Relaxed structures from a DFT study of a free-standing (010) film of 2 cation layers cut from polar orthorhombic (Pca21) Hf0.5Zr0.5O2; polar axis c, Hf and Zr in alternate planes, bare

They can include metastable forms, forms that only their symmetry keeps from distorting, and reference structures, such as a clean host or a free molecule. Many lattices were held, and may come from another functional. Learned potentials proposed many of the starting structures, and made any amorphous part.

A film (2 Hf, 8 O and 2 Zr atoms), relaxed in r2SCAN+rVV10:
12
Lattice="5.0614 0 0 -0.0189 5.2481 0 0 0 18.3" pbc="T T F"
O 4.506 1.127 7.002
O 0.101 3.772 7.006
Zr 3.922 2.677 8.014
Hf 0.659 0.058 8.113
O 2.192 1.439 8.7
O 2.34 4.068 8.727
O 4.744 1.441 9.57
O 4.892 4.058 9.592
Hf 1.374 2.681 10.181
Zr 3.172 0.054 10.282
O 1.919 1.142 11.281
O 2.582 3.749 11.298

A film (2 Hf, 8 O and 2 Zr atoms), relaxed in r2SCAN+rVV10:
12
Lattice="5.0614 0 0 -0.0189 5.2481 0 0 0 18.2" pbc="T T F"
O 4.61 0.814 7.019
O 2.06 1.756 7.016
Zr 3.71 2.234 7.98
Hf 1.174 0.365 8.072
O 4.946 3.878 8.697
O 2.403 4.007 8.697
O 2.569 1.255 9.498
O 0.05 1.382 9.502
Hf 1.285 2.991 10.128
Zr 3.8 4.861 10.215
O 2.907 3.441 11.184
O 0.394 4.386 11.173

A film (2 Hf, 8 O and 2 Zr atoms), relaxed in r2SCAN+rVV10:
12
Lattice="5.0614 0 0 -0.0189 5.2481 0 0 0 18.8" pbc="T T F"
O 4.714 3.545 7.001
O 2.195 1.089 7.399
Hf 0.903 4.793 7.922
Zr 3.563 2.343 8.215
O 4.785 0.83 8.728
O 2.421 4.009 9.082
O 4.988 3.525 9.55
O 2.79 1.669 10.243
Zr 3.989 5.179 10.572
Hf 1.57 3.225 10.795
O 0.642 5.095 11.417
O 3.025 3.997 11.799

A film (2 Hf, 8 O and 2 Zr atoms), relaxed in r2SCAN+rVV10:
12
Lattice="5.0614 0 0 -0.0189 5.2481 0 0 0 18.5" pbc="T T F"
O 2.797 1.675 7.01
O 0.269 4.339 7.018
Hf 1.59 0.403 7.894
Zr 4.104 3.033 7.852
O 0.139 1.543 8.681
O 2.648 4.146 8.677
O 2.33 1.12 9.819
O 4.862 3.763 9.823
Hf 0.879 2.258 10.606
Zr 3.406 4.878 10.648
O 4.734 0.986 11.49
O 2.181 3.571 11.482
